Calculated properties

DFT-PBEsol run on orthorhombic Fe5Ni(010) [#65], 7.8 Å thick finished: density of electronic states g(E) within roughly 0.2 eV on either side of the Fermi level = 1.090 states/eV per atom, spin polarisation near the Fermi level = -7.40 %, maximum local spin moment = 2.714 Bohr magnetons
AM05 run on orthorhombic HfWCo2Si2(010) [#26], 7.1 Å thick finished: density of electronic states g(E) within roughly 0.2 eV on either side of the Fermi level = 0.993 states/eV per atom
DFT-PBEsol run on TiCrN2 [P4/mmm], (110) surface, 4.2 Å film finished: density of electronic states g(E) within roughly 0.2 eV on either side of the Fermi level = 0.515 states/eV per atom, spin polarisation near the Fermi level = 16.94 %, maximum local spin moment = 1.903 Bohr magnetons
DFT-PBEsol run on Fe2Mn [P-3m1] (remark: not the ground state) finished: density of electronic states g(E) within roughly 0.2 eV on either side of the Fermi level = 1.498 states/eV per atom, average Fermi velocity = 3.078 10⁵ m/s, spin polarisation near the Fermi level = -10.93 %, maximum local spin moment = 0.767 Bohr magnetons
DFT-PBE run on monoclinic ordered CGe0.5Si2.5(010) [#8], 14.2 Å thick finished: density of electronic states g(E) within roughly 0.2 eV on either side of the Fermi level = 0.206 states/eV per atom
DFT-PBEsol run on Mo3Sn, (0001) film, about 9 Å thick, with Cd for the outermost Sn finished: density of electronic states g(E) within roughly 0.2 eV on either side of the Fermi level = 0.892 states/eV per atom
revPBE+D3(BJ) run on hexagonal InC(0001) [#194], 10.0 Å thick finished: density of electronic states g(E) within roughly 0.2 eV on either side of the Fermi level = 0.476 states/eV per atom
DFT (r2SCAN) run on orthorhombic WPtPd(100) [#44], 6.9 Å thick finished: density of electronic states g(E) within roughly 0.2 eV on either side of the Fermi level = 0.665 states/eV per atom
DFT-PBE run on MnRuP2 [Pmn21], (100) surface, 8.9 Å film (remark: doubtful) finished: density of electronic states g(E) within roughly 0.2 eV on either side of the Fermi level = 0.941 states/eV per atom
DFT-PBEsol run on tetragonal ordered W0.5Mo0.5GeSi [#99] finished: density of electronic states g(E) within roughly 0.2 eV on either side of the Fermi level = 0.160 states/eV per atom
DFT (r2SCAN) run on orthorhombic FeCoB [#69] finished: density of electronic states g(E) within roughly 0.2 eV on either side of the Fermi level = 0.534 states/eV per atom, spin polarisation near the Fermi level = -52.85 %, maximum local spin moment = 2.320 Bohr magnetons
RPBE run on corundum V2O3 [R-3c], (0001) surface, 7.1 Å film finished: density of electronic states g(E) within roughly 0.2 eV on either side of the Fermi level = 0.531 states/eV per atom, spin polarisation near the Fermi level = 85.23 %, maximum local spin moment = 1.797 Bohr magnetons
DFT (LDA) run on CoNiSi4, film, in (100) orientation,, ~8 Å thick ({110} of the parent cubic lattice), outermost Co replaced by Pt finished: density of electronic states g(E) within roughly 0.2 eV on either side of the Fermi level = 0.150 states/eV per atom
DFT-PBEsol run on monoclinic PdTa2S4Se2 [#8], two-dimensional crystal, 1-layer finished: density of electronic states g(E) within roughly 0.2 eV on either side of the Fermi level = 0.149 states/eV per atom
DFT (r2SCAN) run on HfNiSi2 [Pmn21], (100) surface, 5.7 Å film finished: density of electronic states g(E) within roughly 0.2 eV on either side of the Fermi level = 0.583 states/eV per atom
revPBE run on hexagonal CoZn(10-10) [#191], 11.3 Å thick finished: density of electronic states g(E) within roughly 0.2 eV on either side of the Fermi level = 0.811 states/eV per atom, spin polarisation near the Fermi level = -63.61 %, maximum local spin moment = 1.483 Bohr magnetons
DFT-PBEsol run on AlCu [C2/m], (100) surface, 7.6 Å film finished: density of electronic states g(E) within roughly 0.2 eV on either side of the Fermi level = 0.428 states/eV per atom
PW91 run on monoclinic ordered NiGe0.5Si0.5(010) [#11], 5.0 Å thick finished: density of electronic states g(E) within roughly 0.2 eV on either side of the Fermi level = 0.426 states/eV per atom
DFT-PBEsol run on tetragonal titanium diantimonide [#140] finished: density of electronic states g(E) within roughly 0.2 eV on either side of the Fermi level = 0.328 states/eV per atom
WC run on orthorhombic palladium monosilicide(001) [#59], 5.0 Å thick finished: density of electronic states g(E) within roughly 0.2 eV on either side of the Fermi level = 0.421 states/eV per atom
DFT-PBEsol run on trigonal CoNiCu [#156] finished: density of electronic states g(E) within roughly 0.2 eV on either side of the Fermi level = 1.056 states/eV per atom, average Fermi velocity = 3.010 10⁵ m/s, spin polarisation near the Fermi level = -67.26 %, maximum local spin moment = 1.570 Bohr magnetons
DFT (r2SCAN) run on orthorhombic In2GaN2As(010) [#44], 7.5 Å thick finished: density of electronic states g(E) within roughly 0.2 eV on either side of the Fermi level = 0.172 states/eV per atom
DFT-PBE run on orthorhombic titanium monosilicide [#65] finished: density of electronic states g(E) within roughly 0.2 eV on either side of the Fermi level = 0.570 states/eV per atom, average Fermi velocity = 4.671 10⁵ m/s
DFT (LDA) run on α-moly disilicide(110), 6.8 Å thick finished: density of electronic states g(E) within roughly 0.2 eV on either side of the Fermi level = 0.554 states/eV per atom
DFT-PBEsol run on tetragonal HfNbO4 [#119] finished: density of electronic states g(E) within roughly 0.2 eV on either side of the Fermi level = 0.712 states/eV per atom
DFT-PBE run on orthorhombic SrCuO2 [#63] finished: density of electronic states g(E) within roughly 0.2 eV on either side of the Fermi level = 0.179 states/eV per atom
DFT (LDA) run on monoclinic Mn2Fe3(100) [#12], 6.9 Å thick (remark: doubtful) finished: density of electronic states g(E) within roughly 0.2 eV on either side of the Fermi level = 1.711 states/eV per atom
DFT-PBEsol run on NiSi [Pmmn], (100) surface, 4.4 Å film finished: density of electronic states g(E) within roughly 0.2 eV on either side of the Fermi level = 0.337 states/eV per atom
DFT-PBEsol run on rock-salt TiC [Fm-3m], (001) surface, 12.9 Å film finished: density of electronic states g(E) within roughly 0.2 eV on either side of the Fermi level = 0.143 states/eV per atom
WC run on palladium monogermanide, film, in (001) orientation,, slab thickness of about 10 Å finished: density of electronic states g(E) within roughly 0.2 eV on either side of the Fermi level = 0.520 states/eV per atom
DFT-PBE run on hexagonal YAuSn [#186] finished: density of electronic states g(E) within roughly 0.2 eV on either side of the Fermi level = 0.147 states/eV per atom
DFT-PBEsol run on monoclinic ZrVSe4(010) [#7], 19.0 Å thick finished: density of electronic states g(E) within roughly 0.2 eV on either side of the Fermi level = 0.379 states/eV per atom, spin polarisation near the Fermi level = 93.02 %, maximum local spin moment = 1.399 Bohr magnetons